Simulation summary

As measured, Au (fcc, Fm-3m) has a mean surface energy of 1.4 J/m². When a 2H-Au(11$\bar{2}$0) slab (t$_{film}$ = 4.3 Å) is calculated with EAM (force field), the γ$_{surf}$ is 1.63 J m⁻².

When a tetragonal ZrNi$_2$Al$_5$(100) slab (space group #139) (t$_{film}$ = 8.0 Å) is calculated with PBEsol, the γ$_{surf}$ is 1.95 J m⁻².

We ran WC on a tetragonal Mg$_2$HgZnS$_4$(100) slab (space group #121) (t$_{film}$ = 11.3 Å) (remark: doubtful: it includes the strain energy of another functional's geometry) and found that its γ$_{surf}$ is 1.25 J m⁻².

We ran HSE06 on a monoclinic Ag$_4$Al$_3$(010) slab (space group #8) (t$_{film}$ = 7.4 Å) (remark: doubtful: it includes the strain energy of another functional's geometry) and found that its γ$_{surf}$ is 0.92 J m⁻².

When a rhombohedral Sc$_2$SiTe(10$\bar{1}$0) slab (space group #166) (t$_{film}$ = 6.8 Å) is calculated with PBEsol, the γ$_{surf}$ is 0.95 J m⁻².

We ran EAM (force field) on an orthorhombic Co$_4$Pt$_3$Ni(010) slab (space group #71) (t$_{film}$ = 9.3 Å) and found that its γ$_{surf}$ is 2.49 J m⁻².

We ran r²SCAN on an orthorhombic NpPt(010) slab (space group #63) (t$_{film}$ = 15.4 Å) (remark: doubtful: it includes the strain energy of another functional's geometry) and found that its γ$_{surf}$ is 1.05 J m⁻².

We ran HISS+SOC on an orthorhombic HfTi$_2$SiO$_8$(010) slab (space group #35) (t$_{film}$ = 9.7 Å) (remark: doubtful: it includes the strain energy of another functional's geometry) and found that its γ$_{surf}$ is 1.14 J m⁻².

We ran r2SCAN+SOC on a rhombohedral ScHf$_2$Zr$_4$(0001) slab (space group #166) (t$_{film}$ = 17.9 Å) (remark: doubtful: it includes the strain energy of another functional's geometry) and found that its γ$_{surf}$ is 1.70 J m⁻².

When a monoclinic Sc$_3$PTe(010) slab (space group #11) (t$_{film}$ = 5.8 Å) is calculated with TM (remark: doubtful: it includes the strain energy of another functional's geometry), the γ$_{surf}$ is 1.44 J m⁻².

We ran LDA on a tetragonal K$_2$NaSbO$_4$(100) slab (space group #82) (t$_{film}$ = 12.2 Å) (remark: doubtful: it includes the strain energy of another functional's geometry) and found that its γ$_{surf}$ is 0.40 J m⁻².

We ran mBEEF on a cubic MoCoGa(110) slab (space group #216) (t$_{film}$ = 7.9 Å) (remark: doubtful: it includes the strain energy of another functional's geometry) and found that its γ$_{surf}$ is 2.63 J m⁻².

When the (001) surface of PdAu4Ag4 (space group I4/mmm) (8.0 Å film) is calculated with r2SCAN+D3(BJ), the γ$_{surf}$ is 1.53 J m⁻².

When a monoclinic NaMn$_3$O$_6$(100) slab (space group #12) (t$_{film}$ = 9.4 Å) is calculated with SCAN+rVV10 (remark: doubtful: it includes the strain energy of another functional's geometry), the γ$_{surf}$ is 1.25 J m⁻².

When a tetragonal Heusler FeRh$_2$Sn(100) slab (t$_{film}$ = 4.1 Å) is calculated with HSE03 (remark: doubtful: it includes the strain energy of another functional's geometry), the γ$_{surf}$ is 1.80 J m⁻².

When a rhombohedral PtAg$_3$(11$\bar{2}$0) slab (space group #166) (t$_{film}$ = 4.2 Å) is calculated with HISS (remark: doubtful: it includes the strain energy of another functional's geometry), the γ$_{surf}$ is 1.25 J m⁻².